GaAl2N3 in P3m1 / DFT-PBEsol / hole eff. mass (directional harmonic avg.): 0.713 m_0
trigonal ordered SnS1.4Se0.6 in P3m1, #156 / BLYP / hole eff. mass (directional harmonic avg.): 0.588 m_0
trigonal Ga3Al3As5P in P3m1, #156 / DFT-PBE / hole eff. mass (directional harmonic avg.): 0.178 m_0
rhombohedral Al3Ga2P4As in R3m, #160 / LAK / hole eff. mass (directional harmonic avg.): 0.301 m_0
GeSiO4 in C2221 / DFT-PBEsol / hole eff. mass (directional harmonic avg.): 2.646 m_0
trigonal YLuAl2O6 in P-3m1, #164, +1.6% biaxial strain in the (10-10) plane, other dimensions held / DFT-PBE / hole eff. mass (directional harmonic avg.): 1.271 m_0 / E_strain: 7.381 meV per atom / average in-plane stress (tensile positive): 6.082 GPa
monoclinic hafnium germanate in Pc, #7 / DFT (LDA) (remark: doubtful) / hole eff. mass (directional harmonic avg.): 3.174 m_0
SnMoTeO8 in P3m1 / PBE+D3(BJ) (remark: doubtful) / hole eff. mass (directional harmonic avg.): 3.457 m_0